r2SCAN+rVV10 run on In3AlAs4 (space group P3m1), (11-20) surface, 4.2 Å film finished: electron affinity = 3.5 eV